{"compound": "LiRuO3", "space_group": "R3c", "system": "(11-20) surface, 10.0 Å film", "method": "PBEsol", "WF [eV]": 5.7}
{"compound": "BaMgBiH", "space_group": "P3m1", "system": "(11-20) surface, 12.0 Å film", "method": "MS-PBEl", "ionization potential [eV]": 4.1}
{"compound": "rhombohedral barium nitride hydride", "space_group": "R3m", "system": "N-site P (P_N), 1 in 7", "method": "B3LYP", "calculated widest gap in the density of states around EF [eV]": 2.741, "calculated energy gap between occupied and unoccupied states [eV]": 2.741}
{"compound": "Ca2MnBr6", "system": "neutral Mn-on-Ca antisite in a sheet, 27-atom cell", "method": "PBEsol", "ionization potential [eV]": 6.1}